gaseous AlF3(SMe2), name: (dimethyl sulfide)trifluoroaluminium
functional: G0W0@ωB97X-D3(BJ)//ωB97X-D3(BJ)
remark: not checked against measurements
vertical ionization energy from occupied level 8 (counted from the HOMO, degenerate levels as one): 15.6 eV
vertical ionization energy from occupied level 9 (counted from the HOMO, degenerate levels as one): 15.8 eV
vertical ionization energy from occupied level 10 (counted from the HOMO, degenerate levels as one): 16.1 eV
vertical ionization energy from occupied level 11 (counted from the HOMO, degenerate levels as one): 16.6 eV
vertical ionization energy from occupied level 12 (counted from the HOMO, degenerate levels as one): 16.7 eV
vertical ionization energy from occupied level 13 (counted from the HOMO, degenerate levels as one): 17.1 eV

isolated Zn adatom at a close-packed step edge of Nb(110)
functional: transition-state theory on PBEsol
remark: the same calculation in r2SCAN+rVV10 missed its lab check on barriers
terrace diffusion hop rate per path at 25 °C: 4.2e+09 s⁻¹
terrace diffusion hop rate per path at 100 °C: 1.4e+10 s⁻¹
terrace diffusion hop rate per path at 250 °C: 5.2e+10 s⁻¹

hydroxylated α-Al2O3(0001) surface with 15.3 bridging OH groups per nm², band of the bend of OH bonded to two Al (mixed with the Mo-F stretch of F bonded to Mo; the 4th highest in wavenumber of 4 such; one mode per cell) at the reacting site before the step O-H* + O-MoF5* → (O)2MoF4* + HF (earlier: MoF6 binds at O-H and loses F as HF), computational cell 1.4 nm² in area
functional: r²SCAN+rVV10
remark: such values missed their lab check in r2SCAN+rVV10; less sure, as it couples to atoms that were held
harmonic wavenumber: 717 cm⁻¹

ordered In0.25Al0.75As in No. 215, point defect B_As, ordered alloy
functional: r²SCAN with HSE06 band edges
remark: not converged with the cell's size
charge-state transition level (1−/2−) referenced to the VBM: 0.80 eV
charge-state transition level (1−/2−) under the CBM: 1.35 eV

isolated Fe atom on 2×1-reconstructed Si(100) with each dimer atom capped by one Cl
functional: DFT (PBEsol)
remark: the same calculation in r2SCAN+rVV10 missed its lab check on barriers; the search for paths was incomplete; the adatom is metastable, as it's lower once it enters or rearranges the surface; it may sink or react before it hops; it lies within the top layers, so is no ordinary adatom
hopping diffusion barrier E_hop along the lowest-barrier direction: 1.205 eV
second-lowest directional hopping barrier for surface diffusion: 1.301 eV

hexagonal lanthanum oxide in No. 164, Y_La-H_i, charge 0, spin 1/2, about Cs symmetry, nucleus: O with 1 Y at 2.24 Å, 3 La at 2.38 to 2.46 Å and 1 H at 2.56 Å, 2.56 Å from the atom with the most spin
functional: DD-PBE0 on HSE06 geometries
remark: this charge is never the stable one
¹⁷O Fermi contact term: -8.30 MHz
anisotropic part b of the ¹⁷O hyperfine interaction (A∥ = a_iso + 2b): -6.79 MHz
quadrupolar coupling constant χ of oxygen-17: -0.43 MHz
N↑ − N↓ in the atom's Voronoi cell: 0.038 electrons

amorphous Ga-Zn-O with Ga:Zn = 1:5, Zn atom (neighbours O at 1.90, 1.94 and 2.01 Å; nearest metal Ga at 2.86 Å; 1.89 Å from the defect) at an O vacancy holding one H (charge 0; as H on metal; the missing O was bonded to 1 Ga and 2 Zn; nearest metals Ga at 1.6 Å, Zn at 1.9 Å, Zn at 1.9 Å, Zn at 2.9 Å and Ga at 3.2 Å)
functional: HSE06 on r²SCAN geometries
remark: not checked against measurements; a learned potential made the glass; it may ionize in a larger cell; the isotropic part lacks core polarization; this form is never the stable one in HSE06
isotropic ⁶⁷Zn hyperfine coupling constant: 126 MHz
principal value of A(⁶⁷Zn) with the smallest magnitude: 118 MHz
principal ⁶⁷Zn hyperfine coupling constant of intermediate magnitude: 120 MHz
principal value of A(⁶⁷Zn) with the largest magnitude: 141 MHz

the gas-phase silylation MoOCl3 + Si2Cl6 → MoO(SiCl3)Cl2 + SiCl4
functional: PW6B95-D3(BJ)//ωB97X-D3(BJ)
remark: not checked against measurements
heat of reaction ΔH at 298 K: -29.6 kJ/mol

o-hafnium oxide in No. 29, point defect Fe_Hf, optimal growth conditions for doping, Fe at -2.59 eV and Hf at -9.15 eV on a chemical-potential scale where the pure elements are 0
functional: r²SCAN with HSE06 band edges
remark: a lower state may be missing; not checked against measurements
ΔEf(q = +4) with the Fermi energy at the VBM: 0.70 eV

bare rutile TiO2(110), ordered monolayer of the amine C6H7N (R-NH2 → RNH2*, R = phenyl), 5.23 molecules per nm², 2 per cell
functional: BEEF-vdW on rev-vdW-DF2 geometries
remark: not checked against measurements; sensitive to the slab's thickness; not every molecule is bonded to the surface
SAM formation energy per molecule vs the unfunctionalized surface and gas-phase precursor (negative if exothermic): -0.84 eV

clean TiC(100) surface, ordered monolayer of the amine C8H19N (R-NH2 → RNH2*, R = octyl)
functional: BEEF-vdW on rev-vdW-DF2 geometries
remark: this kind of calculation missed its lab check
surface density that minimises the energy per adsorbed molecule (3.57, 4.29 and 5.36 compared): 4.29 molecules/nm²

gas-phase reaction AlHCl2 + AlH3 ⟶ 2 AlH2Cl
functional: ωB97M-V//ωB97X-D3(BJ)
remark: not checked against measurements; no saddle was found, and the real rate may be far lower
upper bound on log10(reaction probability per collision) at 200 °C (high-pressure limit): -0.1
upper bound on log10(reaction probability per collision) at 300 °C (high-pressure limit): -0.1
upper bound on log10(reaction probability per collision) at 400 °C (high-pressure limit): -0.1

amorphous Ga-Zn-O with Ga:Zn = 5:1, O atom (neighbours Ga at 1.82 Å (which has 4 O), Ga at 1.84 Å (4 O), Zn at 1.99 Å (4 O)), quenched structure 5, no defects
functional: r²SCAN ΔSCF
remark: not checked against measurements; a learned potential made the glass
XPS chemical shift ΔEb of the O 1s level relative to its mean in the defect-free film: 0.05 eV

one Ga atom on free-standing graphene with a six-atom hole (one ring) whose 6 rim atoms each carry one F
functional: rev-vdW-DF2 on r²SCAN+rVV10 geometries
remark: not checked against measurements; a trap on the path costs more to leave
barrier to cross the sheet from its landing position: 0.42 eV

adsorbed Pd cluster of size n = 2 on Ti(0001), best structure from the search, no reaction with the substrate
functional: DFT (PBEsol)
remark: the same calculation in r2SCAN+rVV10 missed its lab check; the program warned about an electronic state; the slab's magnetism may be an artefact
island binding energy per atom with respect to well-separated adatoms (> 0 if bound): 0.00 eV
energy cost of splitting off one atom as an isolated adatom: 0.01 eV
formation energy per atom with respect to bulk metal: -1.00 eV
energy released per atom on forming the adsorbed cluster from free gas-phase atoms (positive if exothermic): 5.44 eV

a free film of α-PbO2-type (Pbcn) GeO2, with water at a chemical potential of -1.0 eV from a free molecule's energy at 0 K, from bulk and surface energies alone
functional: PBEsol on r²SCAN+rVV10 geometries
remark: the same calculation in r2SCAN+rVV10 missed its lab check; rough under about 2 nm
thickness below which it is more stable than the rutile (P42/mnm) phase (at that phase's density): 0.70 nm

bare WC(0001), ending in W, ordered monolayer of the phosphonic acid C12H27O3P (R-PO(OH)2 → RPO3H* + ½ H2, R = dodecyl)
functional: r²SCAN+rVV10 on rev-vdW-DF2 geometries
remark: not checked against measurements; a small difference, which magnifies errors
grafting energy per additional molecule between grafting densities of 3.42 and 3.90 nm⁻² (negative = favourable): -4.8 eV
grafting energy per additional molecule between grafting densities of 3.90 and 4.55 nm⁻² (negative = favourable): -5.5 eV

GeSe2 in the amorphous state, reaction Ge-Se + NH3 → Ge-NH2 + H-Se of one molecule with one Ge-Se bond, one site chosen for a low-lying TS, d(Ge–Se) = 2.4 Å, ∠Ge–Se–Ge = 79°, 4 Se on the attacked Ge, 2 Ge on the leaving Se
functional: PBE0-D3(BJ) on r²SCAN+rVV10 geometries
remark: barely checked against measurements; a learned potential made the glass; probably about 0.2 eV too low, to judge by coupled cluster on molecules; a higher saddle may lie on the way
saddle-point energy (isolated molecule + pristine glass taken as zero): 0.29 eV
activation energy Ea from the lowest-energy pre-reaction state at the bond: 0.77 eV

SiH3 on the Ni/Si-terminated (111) surface of NiSi at an initial CO coverage of 8.6 nm⁻², slab area 1.16 × 10⁻¹⁴ cm² per cell
functional: rev-vdW-DF2
remark: the surface itself rearranges; the layer rearranges into a higher form than its reference, and a lower one may exist
minimum Si-Si bond length between adsorbate and surface: 2.38 angstrom
Si–H bond length in the adsorbate: 1.49 angstrom

gaseous MnCp(CO)2(NH3), name: amminedicarbonyl(cyclopentadienyl)manganese
functional: ωB97M-V//ωB97X-D3(BJ)
Mn 3d character of the added electron's orbital in the dissociated anion: 39 %
C 2p character of the added electron's orbital in the dissociated anion: 36 %
O 2p character of the added electron's orbital in the dissociated anion: 20 %
fraction of the fragmented anion's excess-electron orbital lying outside the occupied free-atom shells: 4 %
r.m.s. radius of the captured electron's orbital in the anion after dissociation: 1.8 angstrom

O2 on clean 4H-SiC(11-20), not dissociated, surface concentration 0.93E14 cm-2
functional: r²SCAN+rVV10
remark: this method missed its lab check
electronic adsorption energy ΔE_ads, exothermic negative: -2.67 eV

atomic I adsorbate on Si-terminated TaSi2(10-12) with a preadsorbed Si density of 11.8 per nm², slab area 1.53 × 10⁻¹⁴ cm² per cell
functional: RPBE//rev-vdW-DF2
remark: the same calculation in rev-vdW-DF2 missed its lab check on clean surfaces
adsorbate binding energy (negative = attractive): -2.28 eV

clean AlN(10-10), Ta atom (in Cl4Ta; bonded to 4 Cl, and to 2 N of the surface) of reacted TaCl5 (split into Cl4Ta (on Al and N) and Cl (on Al)), adsorption density 1.08 nm⁻²
functional: r²SCAN+rVV10
remark: other products may be lower
smallest bonded Ta–Cl distance: 2.33 angstrom
longest Ta–Cl bond: 2.64 angstrom
minimum adsorbate–substrate bond length d(Ta–N): 1.86 angstrom
longest Ta–N(surf) bond length: 2.07 angstrom
vertical position with respect to the top non-H surface atom prior to adsorption: 1.6 angstrom

amorphous Ga2O3, O atom (neighbours Ga at 1.80 Å (which has 4 O), Ga at 1.83 Å (4 O), Ga at 1.92 Å (5 O)), defect-free, quenched sample 5
functional: DFT (r2SCAN)
remark: not checked against measurements; a learned potential made the glass
initial-state ΔBE(O 1s) vs. the O mean in the defect-free film: 0.34 eV

amorphous phase of In-Ga-Zn-O with 5:1:6 cation stoichiometry, In atom (bonded to 5 O; 3.17 Å from the defect) at an O vacancy holding two H (charge +2; as one H on metal and a hydroxyl; the missing O was bonded to 1 In and 2 Zn; nearest metals Zn at 1.9 Å, Zn at 2.0 Å, In at 2.2 Å, Zn at 2.7 Å and Zn at 3.1 Å)
functional: HSE06 on r²SCAN geometries
remark: such values missed their lab check, which had only other elements; a learned potential made the glass; the sign means little, as η is near 1
¹¹⁵In C_Q: 263 MHz

θ-phase CuAl2(101) slab with Al/Cu-terminated face carrying an adlayer of P atoms, slab area 1.41 × 10⁻¹⁴ cm² per cell
functional: rev-vdW-DF2
remark: not checked against measurements; the surface itself rearranges; at best metastable in rev-vdW-DF2; may be far too high, as forms that rebuild the surface were set aside
E_f per adsorbate at 14.9 nm⁻² (average, referenced to PH3(g) and H2(g)): -0.39 eV

the gas-phase ligand exchange Co(tmeda)Cl2 + Al(C2H5)3 → Co(tmeda)(C2H5)Cl + Al(C2H5)2Cl, tmeda: tetramethylethylenediamine
functional: collision-limit rate theory on PBE0-D3(BJ)//ωB97X-D3(BJ)
remark: not checked against measurements; no saddle was found, and the real rate may be far lower; a second search found a slower path, over a saddle
upper bound on log10(k∞/cm³ molecule⁻¹ s⁻¹) at 100 °C: -13.0
upper bound on log10(k∞/cm³ molecule⁻¹ s⁻¹) at 200 °C: -12.1
upper bound on log10(k∞/cm³ molecule⁻¹ s⁻¹) at 300 °C: -11.6
upper bound on log10(k∞/cm³ molecule⁻¹ s⁻¹) at 400 °C: -11.2

the reaction Ni(tmeda)Cl* + Al(CH3)3Cl* → Ni(tmeda)(CH3)Cl* + Al(CH3)2Cl* on Al/Ni-terminated NiAl(110), tmeda: tetramethylethylenediamine
functional: rev-vdW-DF2
remark: this method missed its lab check; a lower minimum lies just before the saddle; only an estimate, as no saddle converged; further bonds break past the saddle
ΔE‡ from the separately adsorbed reactants: 0.90 eV

aqueous species Ag(C2H3N3)2⁺, linear, singlet, ligand bound by 2 ring N, protonated at ring N ×2; ligand, in any protonation state: 1,2,4-triazole
functional: ωB97M-V/SMD//B3LYP-D4 with no outer waters
E_HOMO: -10.096 eV
LUMO energy level (E_LUMO, potentially a diffuse state): 0.824 eV
implicit solvation energy: -243.8 kJ/mol
electric dipole moment with respect to the center of mass: 2.84 D

one Sr atom on free-standing monolayer 1H-NbS2 with one S vacancy in the upper face
functional: rev-vdW-DF2
remark: not checked against measurements
energy barrier for penetration through the sheet from above, measured from the landing site: 4.97 eV
bottom-to-top penetration barrier (Eb) from the as-landed adsorbed state: 4.96 eV

Ge(111), with one H on each top Ge atom, etch step (*Ge)GeH2(OH) + H2O(g) → *GeH + GeH2(OH)2(g) (H2O breaking the last Ge-Ge back bond), 1.25 nm² cell
functional: r²SCAN+rVV10
Ge-O distance at the transition state (a bond that the reaction forms): 2.04 Å
Ge-H distance at the transition state (a bond that the reaction forms): 2.34 Å
scissile O–H bond length in the transition structure: 1.00 angstrom
scissile Ge–Ge bond length in the transition-state geometry: 3.11 angstrom

the aqueous reaction H2O + AlCl2(SbH2)(H2O) → AlCl2(OH)(H2O) + SbH3, undissociated molecules at 1 mol/L in pure water, no explicit solvent
functional: DLPNO-CCSD(T)/CBS//B3LYP-D4 plus ωB97M-V/SMD solvation
remark: checked against only a few measurements
ΔG of reaction (25 °C): -81.3 kJ/mol